TiSi3C4 in P3m1 by DFT (PBEsol) (remark: without LO-TO splitting) → highest Γ-point phonon frequency 853 cm-1
intermetallic WRuCo2 in I-4m2 by DFT (r2SCAN) → total magnetic moment per atom 0.7 μB per atom